Computed values

compound, space group, method, remark, "energy of mixing ΔE_mix (reference states: Au3InBi and Au3InSb, both in space group P3m1) [meV per atom]"
Au9 Bi2 In3 Sb1, R3, GGA-PBEsol, doubtful: the cell and its end members may not have kept one structure, -1.915